First-principles data

crystal  case  theory  remark  result
zinc-blende SiGe  substitutional phosphorus on the silicon site paired with a silicon vacancy (P(Si)–V(Si)), an ordered alloy, charge 0, spin 1/2, about C1 symmetry, nucleus: Si with 4 Ge at 2.40 to 2.41 Å, 2.4 Å from the atom with the most spin  HSE  the ground state is unsure  ∫(ρ↑ − ρ↓) dV over the atom's Voronoi cell 0.045 electrons; net s-electron spin within the atom's projector augmented-wave sphere 0.001 electrons; PAW-sphere p spin population of the atom 0.010 electrons; integrated d spin density inside the atomic PAW sphere 0.003 electrons
low quartz (SiO2)  substitutional phosphorus on the silicon site paired with a hydrogen interstitial defect (P(Si)–H(i)), charge -1, spin 1/2, about C1 symmetry, nucleus: Si with 4 O at 1.59 to 1.63 Å, 2.96 Å from the atom with the most spin  DD-PBE0 on HSE06 geometries  this charge is never the stable one  ∫(ρ↑ − ρ↓) dV over the atom's Voronoi cell 0.001 electrons